{"formula": "Pd2W4O11Te2", "sg": "I4/mmm", "xc": "r2SCAN meta-GGA", "remark": "the magnetic order is undecided", "site magnetic moment (max.) [Bohr magnetons]": 0.26, "magnetization [T]": 0.03, "absolute DOS spin polarization at EF [%]": 36, "ferromagnetic stabilization energy relative to the lowest competing magnetic order [meV per magnetic atom]": 0.0}
{"formula": "MnFe4Te4", "sg": "Pmm2", "xc": "r2SCAN meta-GGA", "site magnetic moment (max.) [Bohr magnetons]": 4.19, "magnetization [T]": 0.00, "ferromagnetic stabilization energy relative to the lowest competing magnetic order [meV per magnetic atom]": -97.4}